Computed values

At the r2SCAN level, the neutral point defect Ge_Te (next to 2 Ag, 1 Ge and 3 Sn) in Ag2Sn3GeTe6 (P-1, No. 2) (36-atom supercell) shows an average outward breathing displacement of the defect's nearest neighbours of -0.221 Å and a maximum atomic displacement in the host lattice of 0.380 Å.